Within MACE-MPA-0 (machine-learned potential), TlGaAlP₃ (No. 156) is found to have a shear modulus (Hill average) of 29.45 GPa, a Young's modulus (Hill average) of 78.43 GPa, an elastic constant C11 of 122.4 GPa, an elastic constant C12 of 54.45 GPa, an elastic constant C13 of 49.37 GPa and an elastic constant C33 of 148.4 GPa. Nb₂CrFe (No. 225) was studied in MACE-MPA-0 (machine-learned potential), where its shear modulus (Hill average) equals 57.26 GPa, its Young's modulus (Hill average) equals 157.6 GPa, its elastic constant C11 equals 359.1 GPa, its elastic constant C12 equals 138.5 GPa, its elastic constant C44 equals 35.72 GPa and its Poisson's ratio (Hill average) equals 0.376. Within MACE-MPA-0 (machine-learned potential), Pd5SiAs (P4/mmm) is found to have a shear modulus (Hill average) of 55.77 GPa, a Young's modulus (Hill average) of 149.8 GPa, an elastic constant C11 of 205.4 GPa, an elastic constant C12 of 124.8 GPa, an elastic constant C13 of 139.8 GPa and an elastic constant C33 of 221.4 GPa. Lu₂RhNi₃ (No. 166) was studied in PET-OMat-S (machine-learned potential), where its shear modulus (Hill average) equals 51.52 GPa, its Young's modulus (Hill average) equals 137.1 GPa, its elastic constant C11 equals 210.4 GPa, its elastic constant C12 equals 104.0 GPa, its elastic constant C13 equals 94.90 GPa and its elastic constant C33 equals 204.8 GPa. Within SevenNet-0 (machine-learned potential), Sr3PbS4 (P4/mmm) is found to have a shear modulus (Hill average) of 24.98 GPa, a Young's modulus (Hill average) of 64.12 GPa, an elastic constant C11 of 82.72 GPa, an elastic constant C12 of 43.16 GPa, an elastic constant C13 of 23.21 GPa and an elastic constant C33 of 99.73 GPa. CaAl₂Te₄ (No. 66) was studied in PET-OMat-S (machine-learned potential), where its shear modulus (Hill average) equals 10.69 GPa, its Young's modulus (Hill average) equals 28.03 GPa, its Poisson's ratio (Hill average) equals 0.311, its longitudinal speed of sound in a polycrystal equals 2.974 km/s, its transverse speed of sound in a polycrystal equals 1.557 km/s and its elastic Debye temperature equals 162.5 K. Within PET-OMAD-S (machine-learned potential), TiSi₃C₄ (No. 160) is found to have a shear modulus (Hill average) of 95.15 GPa, a Young's modulus (Hill average) of 245.5 GPa, an elastic constant C11 of 387.4 GPa, an elastic constant C12 of 106.9 GPa, an elastic constant C13 of 83.66 GPa and an elastic constant C33 of 429.7 GPa. Within DFT-PBEsol, InAlSe₃ (No. 161) is found to have a shear modulus (Hill average) of 28.49 GPa, a Young's modulus (Hill average) of 75.32 GPa, an elastic constant C11 of 119.0 GPa, an elastic constant C12 of 59.34 GPa and an elastic constant C13 of 42.75 GPa. ordered Ti₂Mo₀.₅W₀.₅Al₃ (No. 12) was studied in EAM (force field), where its shear modulus (Hill average) equals 16.27 GPa, its Young's modulus (Hill average) equals 45.43 GPa, its Poisson's ratio (Hill average) equals 0.396, its longitudinal speed of sound in a polycrystal equals 4.332 km/s, its transverse speed of sound in a polycrystal equals 1.799 km/s and its elastic Debye temperature equals 233.7 K. LiScPb₂O₆ (No. 146) was studied in DFT-PBEsol, where its shear modulus (Hill average) equals 51.97 GPa, its Young's modulus (Hill average) equals 133.6 GPa, its elastic constant C11 equals 186.9 GPa, its elastic constant C12 equals 83.35 GPa and its elastic constant C13 equals 62.27 GPa. TaWTi₂C₄ (No. 25) was studied in PET-OMat-S (machine-learned potential), where its shear modulus (Hill average) equals 111.3 GPa, its Young's modulus (Hill average) equals 291.2 GPa, its Poisson's ratio (Hill average) equals 0.309, its longitudinal speed of sound in a polycrystal equals 6.442 km/s, its transverse speed of sound in a polycrystal equals 3.389 km/s and its elastic Debye temperature equals 508.9 K. TiW₄ (No. 87) was studied in EAM (force field), where its shear modulus (Hill average) equals 129.1 GPa, its Young's modulus (Hill average) equals 329.7 GPa, its elastic constant C11 equals 408.3 GPa, its elastic constant C12 equals 149.4 GPa, its elastic constant C13 equals 170.7 GPa and its elastic constant C33 equals 417.0 GPa. Ti4RhPd (P4/mmm) was studied in MACE-MPA-0 (machine-learned potential), where its shear modulus (Hill average) equals 65.36 GPa, its Young's modulus (Hill average) equals 174.0 GPa, its elastic constant C11 equals 253.7 GPa, its elastic constant C12 equals 126.3 GPa, its elastic constant C13 equals 140.3 GPa and its elastic constant C33 equals 227.1 GPa. In₃Al₃NP₅ (No. 156) was studied in N12, where its shear modulus (Hill average) equals 42.77 GPa, its Young's modulus (Hill average) equals 110.1 GPa, its elastic constant C11 equals 149.5 GPa, its elastic constant C12 equals 56.74 GPa, its elastic constant C13 equals 48.74 GPa and its elastic constant C33 equals 171.0 GPa. Within DFT-PBEsol, In₇P₃As₃Sb (No. 160) is found to have a shear modulus (Hill average) of 26.31 GPa, a Young's modulus (Hill average) of 68.39 GPa, an elastic constant C11 of 96.84 GPa, an elastic constant C12 of 40.32 GPa, an elastic constant C13 of 33.15 GPa and an elastic constant C33 of 106.0 GPa. Within MACE-MPA-0 (machine-learned potential), Ba2SrNa (F-43m) is found to have a shear modulus (Hill average) of 2.11 GPa, a Young's modulus (Hill average) of 5.82 GPa, an elastic constant C11 of 8.58 GPa, an elastic constant C12 of 7.95 GPa, an elastic constant C44 of 5.61 GPa and a Poisson's ratio (Hill average) of 0.381.